| formula | symmetry | functional | E_f [eV/atom] |
|---|---|---|---|
| tetragonal Cu₂AgSiS₄ | I4̄2m | PET-MAD-S 1.6 (machine-learned potential) | -0.5 |